DFT results

BaCdSe2 (space group P63/mmc) | LDA | electron band mass 0.13 m0